Tl2CaO4 (space group Cmcm), ion: Ca, by: vacancy by the learned potential PET-MAD (on structures that it relaxed and DFT didn't) => MLIP energy barrier for calcium migration via the vacancy mechanism 1.51 eV
Ca2Zr3S8 (space group R-3m), ion: Ca, by: vacancy by the learned potential PET-MAD (on structures that it relaxed and DFT didn't) => MLIP energy barrier for calcium migration via the vacancy mechanism 1.14 eV
CaIn2S4 (space group Fd-3m), ion: Ca, by: vacancy by the learned potential PET-MAD (on structures that it relaxed and DFT didn't) => MLIP energy barrier for calcium migration via the vacancy mechanism 0.71 eV, 3D percolation barrier for calcium vacancy hopping, computed with a machine-learning force field (MLFF) 0.71 eV